First-principles data

With GFN1-xTB (tight binding), we obtain for WSe₂ (P6̄m2) ([112̄0], [11̄00] shear strain component = +5.4%) (remark: doubtful) an average electron effective mass of 0.67 m₀.

Calculations on HgMgS2 (R3m) with PBEsol yield an average electron effective mass of 0.10 m₀.

With HSEsol, we obtain for Al₃ScS₄F₄ (P3m1) an average electron effective mass of 0.83 m₀.

With LDA, we obtain for ordered Mg₂Sn₀.₅Si₀.₅O₄ (P3m1) an average electron effective mass of 0.41 m₀.

Calculations on MnTl₂SiS₄ (I4̄2m) (lattice fixed to that of Tl₂MnSiSe₄) with r2SCAN yield an average electron effective mass of 0.35 m₀.

With v2-sregTM, we obtain for ScGaIn₄P₆ (Pmm2) an average electron effective mass of 0.19 m₀.

With mBJ, we obtain for TlLaS₂ (R3̄m) an average electron effective mass of 4.84 m₀.

Calculations on Hg3HfSe2Br6 (P21/c) (+1.12% shear strain between [100] and [010]) with AM05 yield an average electron effective mass of 0.48 m₀.